Compound  Space group  System  Method  Remark  γ_surf [J/m²]  measured
Ta3Ge5Si  C2  (001) surface, 6.8 Å film  DFT (r2SCAN)  doubtful: it includes the strain energy of another functional's geometry  1.9  -
CdZn₄Te₅  No. 119  (100) face, 8.9 Å thick film  bond-order (force field)  -  0.7  -
PdNiSi₂  No. 11  (010) face, 5.1 Å thick film  MACE-MPA-0 (machine-learned potential)  -  1.5  -
wurtzite CdO  No. 186  (11-20) face, 7.3 Å thick film  DFT (PBEsol)  -  0.8  CdO (Fm-3m): mean surface energy 0.5 J/m² (rough surface enthalpy from heat of dissolution of powder, heat of solution calorimetry)
FePt₂Ni  No. 47  (110) face, 8.6 Å thick film  EAM (force field)  -  2.4  -
wurtzite AlAs  -  (11-20) face, 12.0 Å thick film  DFT (PBEsol)  -  0.7  -
In₃NPAs  No. 156  (11-20) face, 6.0 Å thick film  DFT (PBEsol)  -  0.6  -
TiBrCl  No. 129  (100) face, 11.0 Å thick film  WC  doubtful: it includes the strain energy of another functional's geometry  0.2  -
Ti₃CN₂  No. 71  (001) face, 18.0 Å thick film  MACE-MPA-0 (machine-learned potential)  -  2.7  -
marcasite-type RuAs₂  -  (100) face, 10.9 Å thick film  DFT (PBE)  doubtful: it includes the strain energy of another functional's geometry  2.0  -
MgSiO₃  No. 12  (001) face, 5.6 Å thick film  rigid-ion Morse (force field)  -  1.4  -
Cd₅S₂Se₂Te  No. 44  (100) face, 8.6 Å thick film  DFT (r2SCAN)  doubtful: it includes the strain energy of another functional's geometry  0.3  -